Li2CuFeO4 [P2/c] was studied in r2SCAN+U, where its crystal density equals 4.54 g/cm³ and its energy relative to the most stable decomposition products equals 81 meV atom⁻¹.
Within r2SCAN meta-GGA, a (10-1) slab of Zr4NiSi4 [C2/m] (without spin polarization) is found to have a surface formation energy of 2.1 J m⁻².